DFT results

Q: What does r2SCAN give for Mn3NiIr4 (Pmmm)?
A: The mean Mn Bader volume is 9.4 Å³, the mean Ni Bader volume is 10.2 Å³ and the mean Ir Bader volume is 17.0 Å³.

Q: What does r²SCAN+rVV10 give for C9H5Cl3N2O (P21/c)?
A: The mean C Bader volume is 9.1 Å³, the mean H Bader volume is 6.0 Å³, the mean O Bader volume is 14.1 Å³, the mean N Bader volume is 15.2 Å³ and the mean Cl Bader volume is 29.2 Å³.